Simulation summary

| Compound | Space group | System | Method | Remark | Result |
|---|---|---|---|---|---|
| AlIn4P2Sb3 | Cm | - | r2SCAN | - | mean distance from In to its 4 nearest neighbours 2.722 Å; mean distance from Al to its 4 nearest neighbours 2.580 Å |
| ordered In0.625Al0.375Sb | Amm2 | substitutional Sn on the Sb site (site 4 of 6), 1 out of 16 | PBEsol | - | substitution energy 0.7 eV |
| Y6RuSb2 (yttrium ruthenium antimonide) | P-62m | neutral native Ru interstitial, cell size N_atoms = 27 | vdW-DF | - | density of states within about 0.4 eV of the Fermi level 0.875 states/eV per atom |
| Cd5ZnS2Te4 | Pm | - | HSE06 | - | computed widest gap near the Fermi level 1.266 eV; computed gap between filled and empty levels 1.266 eV |
| Pt5AlSi (platinum aluminum silicide) | P4/mmm | substitutional Zn on the Al site, 1 out of 4 | r2SCAN | doubtful | substitution energy 1.6 eV |
| Ti2Pd3Au4 | C2/m | - | HSE06 | - | computed band gap 0.0 eV |
| Hf2Zr2TaNb3Sn4 | C2 | - | optPBE-vdW | - | density of states within about 0.4 eV of the Fermi level 0.625 states/eV per atom |
| Pb2Sn2SeTe3 | R-3m | neutral Se monovacancy, cell size N_atoms = 32 | HISS+SOC | - | computed gap between filled and empty levels 0.000 eV |